First-principles data

Compound, System, Functional, Remark, Isotropic ¹⁷O hyperfine coupling [MHz], Principal ¹⁷O hyperfine value (smallest in size) [MHz], Principal ¹⁷O hyperfine value (middle in size) [MHz], Principal ¹⁷O hyperfine value (largest in size) [MHz]
amorphous InGaZnO4, "O atom (neighbours Ga at 1.84 Å (which has 3 O), Zn at 1.97 Å (4 O), In at 2.15 Å (4 O); 2.6 Å from the defect) at an O vacancy holding one H (charge 0; as H on metal; the missing O was bonded to 1 Ga and 2 Zn; nearest metals Ga at 1.7 Å, Zn at 2.1 Å, In at 2.6 Å, Zn at 3.0 Å and Zn at 3.4 Å)", LAK on r2SCAN geometries, not checked against measurements; a learned potential made the glass; this form is never the stable one in HSE06, -78.0, -62.0, -62.0, -110